{"formula": "Pb3ZrNb2O9", "sg": "Cmmm", "xc": "PBEsol", "computed band gap [eV]": 0.0}
{"formula": "NiRu", "sg": "P4/mmm", "xc": "revPBE", "remark": "without LO-TO splitting", "highest zone-center phonon [cm⁻¹]": 223}